When Au₂HPS₄ (space group P1) (+3% equibiaxial strain in (001), other strain components zero) is calculated with PBEsol, the energy relative to the unstrained structure is 2.271 meV atom⁻¹ and the avg. in-plane stress (+ = tension) is 0.443 GPa.